Calculations on ZrHf3O8 (Pm) with HSE yield a calculated band gap of 4.83 eV.